First-principles data

With r2SCAN meta-GGA, we obtain for Co2PtNi4 in Imm2, no. 44 a bulk modulus of 220 GPa.
Calculations on ordered Hf0.5Ti1.5Mn in P4/mmm, no. 123 with DFT (PBEsol) yield a bulk modulus of 152 GPa.
Calculations on YNiZn3 in P21/m, no. 11 with DFT (PBEsol) yield a bulk modulus of 91 GPa.
Calculations on Al3PAs2 in C2/m, no. 12 with SevenNet-l3i5 (machine-learned potential) yield a bulk modulus of 86 GPa.